Calculated properties

A substitutional Si impurity at the Hf site paired with a substitutional Zr impurity at the Hf site in o-hafnia [#29] (charge +1, spin 1/2, about C1 symmetry, nucleus: Hf with 7 O at 2.01 to 2.48 Å, 2.48 Å from the atom with the most spin) was studied in r²SCAN on HSE06 geometries (remark: the electron may be partly the host's own; the isotropic part lacks core polarization), where its isotropic ¹⁷⁷Hf hyperfine coupling a equals -3.95 MHz and its axial ¹⁷⁷Hf hyperfine coupling b (A∥ = a + 2b) equals 0.10 MHz.
Sn on Se's site in orthorhombic Sb2Se3 [Pnma] (on the 4c site with 3 Sb neighbours at a mean 2.87 Å) was studied in DD-RSH-CAM (remark: a further charge may be stable; a charge may not be stable; a lower state may be missing), where its lowest stable charge equals -2 e.
Within PBEsol, a 5-atom tantalum nucleus on the clean ZrN(100) surface (most stable structure located, not reacted with the substrate) (remark: the same calculation in r2SCAN+rVV10 missed its lab check; the program warned about an electronic state) is found to have an energy to detach one atom as an isolated adatom of 1.74 eV.
the gas-phase reaction of Al(CH3CH(CH3)O)(CH3)2 with CH3SH to form Al(CH3S)(CH3)2 and CH3CH(CH3)OH was studied in ωB97M-V//ωB97X-D3(BJ) (remark: this method missed its lab check on activation energies; the saddle lies below the separated products), where its activation enthalpy at 298 K (from separated reactants, singlet path) equals -19.7 kJ/mol.
Within optB86b-vdW on r²SCAN geometries, a substitutional Cd impurity at the Si site in cubic trimolybdenum silicide (Mo3Si) [#223] (remark: not checked against measurements) is found to have a solution energy (against bulk Cd and bulk Si) of 2.52 eV.
Within RPBE on r²SCAN+rVV10 geometries, a metal-ferroelectric-metal stack of (111)-oriented Pca2_1 Hf0.5Zr0.5O2 and Ir(111) electrodes at zero bias (6 cation planes thick, ordered alloy, fcc Ir strained to fit the film, abrupt single-domain model, polarization counted from cubic fluorite, with 1/2 O added and 1/2 H added for each outermost cation at its top interface, polarized away from the top interface) (remark: not checked against measurements) is found to have an out-of-plane electric field in the film (negative if it opposes the polarization) of -1.5 MV/cm.
the gas-phase ligand-exchange reaction RuH2F3 + AlH3 → RuH3F2 + AlH2F was studied in ωB97X-D3(BJ) (remark: a species has a lower, rearranged form; a species is a high-lying doublet, not what would really form), where its Ru-F distance (reacting bond in the first reactant) equals 1.80 Å, its Ru-F Mayer bond order (reacting bond in the first reactant) equals 0.85 and its Hirshfeld charge on the Ru in the first reactant equals 0.71 e.
a shorted capacitor of wurtzite Al0.67Sc0.33N (0001) between Ti-ended TiN(111) electrodes (8 cation planes thick, ordered alloy with zigzag chains of the rarer cation, rock-salt TiN strained to fit the film, abrupt single-domain model, polarized from bottom to top, with one N vacancy in the layer of cation plane 6 from the bottom, one per 55 Å², neutral cell) was studied in RPBE on r²SCAN+rVV10 geometries (remark: not checked against measurements; the electrode is strained by up to 5.6%), where its vacancy formation energy (relative to N2 at 0 K, uncorrected) equals 3.66 eV.
An O atom (in COS; bonded to C, and to Si of the surface) of reacted COS (inserted into a surface Si-Si bond) on OH- and H-passivated Si(100)-2×1 (one of each per dimer, OH lining one side of the row and H the other) (at a coverage of 0.85/nm²) was studied in r²SCAN ΔSCF on r²SCAN+rVV10 geometries (remark: its lab check passed, but had no case like this; the surface is metastable, as it has a lower form; other products may be lower), where its core-level O 1s binding energy (from the vacuum level of the adsorbate-free surface, calibrated to one measured line) equals 536.74 eV.
Within PBEsol, Sn interface diffusion at the Rh(111) ∥ α-quartz SiO2(0001) CSL interface (O-terminated) (commensurate 13:4 interface supercell, rotated 13.9°, SiO2 strained -1.5%/-1.5%) (remark: the same calculation in r2SCAN missed its lab check; an idealized interface; metastable, as the host can rebuild around the defect; may depend on the cell's width) is found to have a migration barrier of the Sn interstitial or interstitialcy (along [-101]) of 3.18 eV and a migration barrier of the Sn interstitial or interstitialcy (along [1-21]) of 3.18 eV.
An additional atom of silicon in cubic trinickel silicide (Ni3Si) [#221] (on a Ni site, having kicked out the Ni atom) was studied in PBEsol + defect scattering theory (remark: not checked against measurements; less reliable, as a host atom has left its site), where its residual resistivity in the dilute limit equals 124 μΩ cm per at.%.
A Ta atom (bonded to 1 C at 1.95 Å and 4 N at 2.05 to 2.70 Å; bonded to the added C; 0.3 Å outside the electrode's outer plane) at C on O's site (2.2 Å into the monoclinic HfO2(001) from the electrode's outer plane) in a stack of TaN–monoclinic HfO2–TaN junction with all three layers (001)-oriented was studied in LAK ΔSCF on r²SCAN geometries (remark: atoms' shifts narrowly missed their lab check; one small model of the interface; the stack has a lower, rebuilt form), where its difference of the Ta 4f binding energy from that of gaseous TaF5 (the solid's counted from the Fermi level, and the gas's from the vacuum level) equals -11.91 eV and its core-level Ta 4f binding-energy shift (relative to the mean line inside the electrode without the defect) equals -0.04 eV.